Calculated properties

Calculations on CaAuAl₄Ge₂ in R3̄m with r²SCAN+rVV10+SOC yield a DOS near E_F (about ±0.2 eV) of 0.159 states/eV per atom.
Calculations on scandium digermanide in Cmcm (+3.6% strain applied along the [001] axis) with PBEsol+SOC yield a DOS near E_F (about ±0.2 eV) of 0.396 states/eV per atom.